First-principles data

crystal, symmetry, case, functional, remark, result
monoclinic tungsten trioxide, P2₁/c, +0.8% [001] uniaxial strain, PBE, "doubtful: the cells may differ in a second way, such as a distortion that only some of them made, so their differences needn't come from the stated change", directional harmonic mean hole mass ⟨1/mh*⟩⁻¹ 1.642 m_e; energy difference ΔE with respect to the unstrained lattice 0.290 meV atom⁻¹; stress along the uniaxial loading direction (positive for tension) 0.966 GPa
orthorhombic InCu₃O₂, Pmma, -, LAK, doubtful: it includes the strain energy of another functional's geometry, formation energy per atom -0.64 eV atom⁻¹
trigonal Ga₃AlN₃Sb, P3m1, (0001) plane strained biaxially by +3%, rev-vdW-DF2, -, average volume per atom 15.9 A^3/atom
NiCu3, Cmmm, -, r2SCAN, -, lattice parameter a 2.665 angstrom; b-axis length 4.099 angstrom; unit-cell edge length c 8.213 angstrom; crystal density 9.229 g/cc; average distance from each atom to its closest neighbor 2.430 angstrom; minimum distance from Ni to its nearest neighbors 2.425 angstrom